DFT results

crystal & space group & case & theory & sodium storage capacity with a lower cutoff voltage of 0.05 V [mAh/g] \\
\hline
Na4GeO4 & #2 & metal: Na, role: anode & r2SCAN meta-GGA & 0 \\